Calculated properties

PBEsol predicts that Si: silicon with 1 As added and 3 Si removed, in charge state −1, structure d32fdf has an energy from the start of 0.05 eV.